Simulation summary

HSE06 ΔSCF on r²SCAN geometries predicts that an Al$_{\mathrm{Ga}}$-N$_{\mathrm{i}}$ pair in wurtzite GaN (charge -1, atom: Ga with 4 N at 1.80 to 1.96 Å, 1.8 Å from the defect) (remark: such values missed their lab check, which had only other elements) has a Ga 2p core-level shift (CLS) referenced to the ideal bulk crystal of -0.88 eV.

r²SCAN ΔSCF predicts that a Ga atom (with a share of the trapped electrons; neighbours O at 1.85, 1.85 and 1.87 Å; nearest metal Zn at 2.55 Å; 1.63 Å from the defect) at an O vacancy (charge 0; the missing O was bonded to 1 Ga and 2 Zn; nearest metals Zn at 1.4 Å, Zn at 1.6 Å, Ga at 1.6 Å, Zn at 3.5 Å and Ga at 3.6 Å) in amorphous InGaZnO4 of low density (5.24 g/cm³) (remark: not checked against measurements; a learned potential made the glass) has an E$_B$(Ga 2p) − ⟨E$_B$(Ga 2p, defect-free film)⟩ of -0.59 eV.

r²SCAN ΔSCF predicts that a Ga atom (with a share of the trapped electrons; neighbours O at 1.88, 1.91, 1.98 and 2.15 Å; nearest metal In at 2.79 Å; 3.64 Å from the defect) at interstitial H (charge -1; as a hydroxyl; nearest metals Zn at 2.5 Å, Zn at 2.5 Å, Zn at 2.5 Å, Ga at 3.2 Å and Ga at 3.2 Å) in amorphous multicomponent oxide with In, Ga and Zn cations in a mole ratio of 1:2:1 (remark: not checked against measurements; a learned potential made the glass; metals trap two of the electrons, and in HSE06 such forms are almost never as stable as charge +1; includes a lasting rearrangement of the glass; without the cell's charged background, about 0.2 eV higher per unit of positive charge) has an E$_B$(Ga 2p) − ⟨E$_B$(Ga 2p, defect-free film)⟩ of -0.36 eV.

HSE06 ΔSCF on r²SCAN geometries predicts that a Ga atom (with a share of the trapped electrons; neighbours O at 1.87, 1.90 and 1.91 Å; nearest metal Zn at 2.51 Å; 3.59 Å from the defect) at an O vacancy holding one H (charge -1; as H on metal; the missing O was bonded to 2 In, 1 Ga and 1 Zn; nearest metals In at 2.0 Å, In at 2.2 Å, Ga at 2.2 Å, Zn at 2.3 Å and Ga at 3.5 Å) in amorphous multicomponent oxide with In, Ga and Zn cations in a mole ratio of 1:3:2 (remark: not checked against measurements; a learned potential made the glass; metals trap two of the electrons, and in HSE06 such forms are almost never as stable as charge +1; without the cell's charged background, about 0.2 eV higher per unit of positive charge) has an E$_B$(Ga 2p) − ⟨E$_B$(Ga 2p, defect-free film)⟩ of 0.08 eV.